Simulation summary

| Formula | Symmetry | Case | Functional | Electron affinity [eV] |
|---|---|---|---|---|
| BiMg3Sb(0001) surface | P3m1, #156 | terminated by a half layer of Mg, with Bi beneath, from the bulk band edges | r2SCAN+rVV10 | 3.3 |
| CdAs2 | I4122 | (100) surface, ending in As over 2 Cd, from the bulk band edges | hybrid DFT (HSE06) | 4.6 |
| barium manganese tetrafluoride (BaMnF4) | Cmc2_1, #36 | (100) surface plane, BaMnF4-terminated, with BaMnF4 beneath, from the bulk band edges | r2SCAN+U | 0.6 |
| B4BaBi2O10(010) surface | P2_1/c, #14 | terminated by O (out of BaBO2), with a half layer of O, O, BaBO (out of BaBO2) and B beneath, from the bulk band edges | DFT (r2SCAN) | 3.0 |
| LaYS3 | P21/m | (100) surface, ending in S over Y (out of YS), S (out of YS) and LaS, from the bulk band edges | DFT (r2SCAN) | 4.4 |
| scandium oxide chloride (ScOCl) | Pmmn, #59 | (001) surface plane, Cl-terminated, with Sc beneath, from the bulk band edges | hybrid DFT (HSE06) | 3.3 |
| CaMn2P2 | P-3m1 | (10-10) surface, ending in MnP over Ca, from the bulk band edges | DFT (r2SCAN) | 4.0 |
| BT2 (BaTi2O5) | Pnma, #62 | (010) surface plane, BaTi2O5-terminated, with BaTi2O5 beneath, from the bulk band edges | hybrid DFT (HSE06) | 2.0 |
| O20Sn7Ti3(110) surface | Cmmm, #65 | terminated by 5 O, with Ti2Sn3 beneath, from the bulk band edges | DFT (r2SCAN) | 5.7 |
| Ga2SnO4 | Ama2 | (120) surface, ending in half a plane of O over O and Ga, from the bulk band edges | hybrid DFT (HSE06) | 3.0 |
| CdCu2GeSSe3(010) surface | Cm, #8 | CdGeSeS-terminated, with CuSe beneath, from the bulk band edges | DFT (r2SCAN) | 5.0 |
| O8PbZr3(001) surface | I-42m, #121 | terminated by 2 O, with PbZr beneath, from the bulk band edges | hybrid DFT (HSE06) | 4.6 |